Calculated properties

At the DFT-HSE06 level, InScS2 (P63/mmc) (+1% biaxial strain in the (10-10) plane, other dimensions held) shows a calculated lowest direct band-gap energy E_dir of 2.188 eV, a m_h* (harmonic average over directions) of 0.302 mₑ, a ΔE vs. the undeformed cell of 1.783 meV atom⁻¹ and an average in-plane normal stress (+ tensile, − compressive) of 1.234 GPa.